Computed values

LDA predicts that SnZnSe$_{2}$ (space group R3m) has an atomic volume of 25.3 Å³/atom.